Calculated properties

Crystal; Space group; Functional; Elastic Debye temperature [K]; observed
Rb2SCl4Br2; No. 139; r2SCAN; 176.2; -
LuWO4; No. 65; PBEsol; 409.2; -
PbBiPO6; No. 149; r2SCAN; 339.4; -
Ta3W3Ti2; No. 71; PBEsol; 283.8; -
zinc polonide; No. 225; PET-MAD-S 1.6 (machine-learned potential); 222.2; -
NbZrW2C4; No. 10; r2SCAN; 644.0; -
Sc2AuTl; P4/mmm; PBEsol; 216.6; -
RbK2Cu3P2; No. 166; r2SCAN; 234.2; -
WIr2Co; No. 38; MACE-MPA-0 (machine-learned potential); 437.9; -
lithium lutetium fluoride; No. 13; SevenNet-0+D3(BJ) (machine-learned potential); 267.8; -
In2B4PSb5; No. 8; PET-OMat-S (machine-learned potential); 302.2; -
InAl2P3; Imm2; GFN1-xTB (tight binding); 373.1; -
HfZr2Pt2NiAl3; Ima2; SevenNet-l3i5 (machine-learned potential); 200.7; -
cobalt monoboride; No. 62; PBEsol; 780.2; Debye temperature = 696 K (calorimetric, low-temperature specific heat)
In4P2AsSb; No. 25; PBEsol; 244.9; -
ScIrCoSn; F-43m; PBEsol; 341.3; -